DFT results

Task: estimate the DFT-PBEsol result for Cu3Au-type VIr<sub>3</sub> (pressurized to 2 GPa).
Answer: bulk modulus B 367 GPa